Computed values

Task: estimate the MACE-MPA-0+D3(BJ) (machine-learned potential) result for ZnHg2O3 (space group Cc, no. 9).
Answer: shear modulus (Hill average) 16.80 GPa, Young's modulus (Hill average) 47.44 GPa, highest zone-centre vibration of the computed cell 505.3 cm⁻¹, Poisson's ratio (Hill average) 0.412, longitudinal speed of sound in a polycrystal 3.522 km/s and transverse speed of sound in a polycrystal 1.363 km/s